First-principles data

Cr$_2$O$_3$ (R-3c, No. 167) by derived from harmonic phonons (r2SCAN+U, with PBEsol+U's Born charges) => harmonic volumetric heat capacity at 298 K (r2SCAN+U) 2.99 MJ/(m³·K)
Li$_4$CrV$_3$O$_8$ (R-3m, No. 166) by r2SCAN+U => harmonic volumetric heat capacity at 298 K (r2SCAN+U) 3.49 MJ/(m³·K)